DFT results

HSE run on wurtzite gallium nitride (space group No. 186), Sc_Ga-V_N associate, spin magnetic moments of 1 and 0 μB in charge states +2 and +1, respectively (remark: such barriers missed their lab check, and real ones can be far lower) finished: classical electron trapping barrier from configuration-coordinate potential energy curves, defect charge +2 before capture = 1.13 eV, Eb (Marcus), electron capture, q = +2 = 1.22 eV, ΔEb for hole capture, q = +1 (classical, from potential energy curves along the configuration coordinate) = 0.06 eV, hole capture barrier from Marcus theory (initial charge state +1) = 0.06 eV
HSE06 (relaxed in HSE06) run on oxygen vacancy in amorphous In–Ga–Zn–O (In:Ga:Zn = 10:1:1) (remark: a learned potential made the glass; not checked against measurements; the RPA puts such levels lower in energy; some of its traps are shallow in r2SCAN, and may ionise in a larger cell) finished: sample-to-sample standard deviation of the ε(+2/0) charge transition level, each charge state at its most stable site = 0.15 eV
HSE06 (partly with r2SCAN force constants) + T-matrix and Boltzmann transport run on w-aluminum nitride, La_Al, electrically neutral, 1x10^20 defects/cc (remark: the same calculation in r2SCAN missed its lab check; from a small supercell, whose images affect the defect strongly) finished: mean defect scattering rate of 2 THz phonons = 20 ns⁻¹, mean defect scattering rate of 3 THz phonons = 680 ns⁻¹, mean defect scattering rate of 4 THz phonons = 110 ns⁻¹, mean defect scattering rate of 6 THz phonons = 86 ns⁻¹, mean defect scattering rate of 8 THz phonons = 120 ns⁻¹, mean defect scattering rate of 12 THz phonons = 100 ns⁻¹
r2SCAN+SOC run on Ag5Ba (space group No. 191), after r2SCAN structural relaxation finished: vF (Fermi-surface average) = 7.69 ×10⁵ m/s